crystal & space group & system & theory & remark & surface energy σ [J/m2] \\
\hline
(10$\bar{1}$) Pd$_4$AuB surface & C2/m & - & r2SCAN & - & 1.41 \\
Hg6Si2O7 & C2/m & (021) surface & r2SCAN & - & 0.44 \\
(03$\bar{1}$) Ga$_5$GeAs$_3$Te surface & P1 & - & r²SCAN+rVV10 & - & 0.81 \\
Ti3Ta2C4 & C2/m & (001) surface & r2SCAN & - & 2.29 \\
(001) Na$_6$GaGe$_2$ surface & C2/m & - & r²SCAN+rVV10 & perhaps lowered by a distortion & 0.20 \\
(10$\bar{1}$1) SrSi$_4$O$_9$ surface & P321 & - & r2SCAN & may be polar & 1.40 \\
(102) CuGaSeS surface & I2$_1$2$_1$2$_1$ & - & r2SCAN & - & 0.52 \\
YVFe11 & Imm2 & (011) surface & r2SCAN & - & 2.09 \\